{"compound": "TiMo", "space_group": "Cmmm", "system": "-1.6% uniaxial strain along [010]", "method": "PBE", "electronic density of states near the Fermi level (within about 0.2 eV) [states/eV per atom]": 1.280, "average Fermi velocity [10⁵ m/s]": 4.267, "energy difference ΔE with respect to the unstrained lattice [meV per atom]": 2.050, "uniaxial stress σ (positive in tension) [GPa]": -2.128}
{"compound": "InAg₄", "space_group": "P6̄m2", "system": "+1.2% (0001) biaxial strain", "method": "r2SCAN", "remark": "doubtful", "electronic density of states near the Fermi level (within about 0.2 eV) [states/eV per atom]": 0.240}
{"compound": "NiPdRu₂Si₄", "space_group": "Pm", "method": "SCAN", "remark": "doubtful", "electronic density of states near the Fermi level (within about 0.2 eV) [states/eV per atom]": 0.161}
{"compound": "AlCuTe₂", "space_group": "R3m", "method": "revTPSS", "electronic density of states near the Fermi level (within about 0.2 eV) [states/eV per atom]": 0.078}
{"compound": "SiC", "space_group": "P3m1", "method": "LDA (VWN)", "electronic density of states near the Fermi level (within about 0.2 eV) [states/eV per atom]": 0.179}
{"compound": "CuAlTi₂", "space_group": "P4/mmm", "system": "same cell size and shape as Ti₂CoCu", "method": "PBEsol", "electronic density of states near the Fermi level (within about 0.2 eV) [states/eV per atom]": 0.909, "average Fermi velocity [10⁵ m/s]": 2.046}
{"compound": "PbSi3C2Ge2", "space_group": "P3m1", "method": "PBE", "electronic density of states near the Fermi level (within about 0.2 eV) [states/eV per atom]": 0.178}
{"compound": "Sr2ZrPbS6", "space_group": "P-3m1", "system": "at 4.5 GPa", "method": "LDA", "electronic density of states near the Fermi level (within about 0.2 eV) [states/eV per atom]": 0.225}
{"compound": "TiTa4VC4", "space_group": "C2/m", "system": "-1% biaxial strain in the (001) plane", "method": "PBEsol", "electronic density of states near the Fermi level (within about 0.2 eV) [states/eV per atom]": 0.249, "energy difference ΔE with respect to the unstrained lattice [meV per atom]": 4.396, "average in-plane normal stress (+ tensile, − compressive) [GPa]": -5.876}
{"compound": "VO₂(R)", "method": "PBE", "electronic density of states near the Fermi level (within about 0.2 eV) [states/eV per atom]": 0.512, "spin polarization near the Fermi level [%]": 96.54, "Hill-averaged shear modulus G_H [GPa]": 116.5, "VRH Young's modulus [GPa]": 298.3, "elastic constant C11 [GPa]": 301.1, "elastic constant C12 [GPa]": 208.1}
{"compound": "NbFeCoSi", "space_group": "F-43m", "system": "+3% uniaxial strain along [110]", "method": "PBE", "electronic density of states near the Fermi level (within about 0.2 eV) [states/eV per atom]": 0.305, "average Fermi velocity [10⁵ m/s]": 2.556, "spin polarization near the Fermi level [%]": 87.16, "largest on-site spin moment [μ_B]": 1.121}
{"compound": "Zr₃TeSe₃S₂", "space_group": "R3", "system": "same cell size and shape as Pt₃TeSe₃S₂", "method": "PBE", "electronic density of states near the Fermi level (within about 0.2 eV) [states/eV per atom]": 0.266}